Calculations on YScPt (#189) with PET-OMAD-S (machine-learned potential) yield a lowest optical phonon at the zone centre (negative if imaginary) of 65.83 cm⁻¹.

Calculations on a (100)-oriented MnFe$_{7}$ surface (#139) (t$_{film}$ = 9.9 Å) with r²SCAN (remark: doubtful) yield a surface energy of 2.40 J/m2.

Calculations on the P_Te defect (site 2 of 2) in Y₄SiSbTe₂ (P2/m) (doped with 25% phosphorus) with r²SCAN yield a lattice constant a of 7.410 Å, a lattice constant b of 4.284 Å, a lattice constant c of 7.432 Å, a mean distance from the doped site to its 6 nearest neighbours of 3.033 Å and a change in volume per atom of -3.024 %.

Calculations on Ta$_{2}$RuAl$_{3}$ (#194) with r²SCAN yield a density of states within about 0.4 eV of the Fermi level of 0.607 states/eV per atom.

With GGA-PBEsol, we obtain for Na$_{2}$MoCl$_{5}$F (#8) a net moment of 0.22 μB/atom.

Calculations on a (001)-oriented V$_{2}$Ru surface (#63) (t$_{film}$ = 10.5 Å) with GGA-PBEsol yield a work function of 4.78 eV.

With PBEsol+SOC, we obtain for infinite-layer SrCuO2 (P4/mmm) a density of states within about 0.4 eV of the Fermi level of 0.220 states/eV per atom.

Calculations on a (100)-oriented MgCe$_{2}$Cu$_{2}$ surface (#127) (t$_{film}$ = 3.9 Å) with LDA (VWN) (remark: doubtful: it includes the strain energy of another functional's geometry) yield a surface energy of 1.40 J/m2.

With r²SCAN, we obtain for a slab model of the (110) surface of Ti$_{2}$NbRu$_{3}$ (t$_{film}$ ≈ 9 Å, surface ∥ parent {110}_cubic, outermost Ru → Al) a work function of 4.50 eV.

Calculations on a neutral Si-site vacancy (V$_{\mathrm{Si}}$) (site 1 of 5) in Ge$_{6}$Si$_{5}$C (#6) (relative to the pure elements, supercell of 72 atoms) with LDA (remark: doubtful: it includes the strain energy of another functional's geometry) yield a defect formation energy of 1.89 eV.

Calculations on a (110)-oriented MnAuAg surface (#107) (t$_{film}$ = 4.7 Å) with HSE yield a work function of 4.25 eV.

With HSE, we obtain for a (010)-oriented CdTe surface (#62) (t$_{film}$ = 9.5 Å) a mean distance to the nearest neighbour of 2.792 Å, a distance between the film's outermost nuclei of 7.737 Å and a shortest distance between two atoms of 2.731 Å.

Calculations on Ti$_{6}$In$_{2}$N (#164) with GGA-PBEsol (remark: without LO-TO splitting) yield a top optical phonon of 575 cm-1.

With GGA-PBEsol, we obtain for Nb$_{5}$MoN$_{6}$ (#162) a calculated band gap of 0.00 eV.

Calculations on MgSnAt$_{4}$ (#12) with PET-MAD-S 1.6+D3(BJ) (machine-learned potential) (remark: without LO-TO splitting) yield a top optical phonon of 198 cm-1.

With r²SCAN, we obtain for Pd substituting for Cu in Au2CuIn2Sn (P-4m2) (1 in 4) a lattice constant a of 4.550 Å, a lattice constant c of 6.406 Å, a mean distance from the doped site to its 4 nearest neighbours of 2.836 Å and a change in volume per atom of 0.337 %.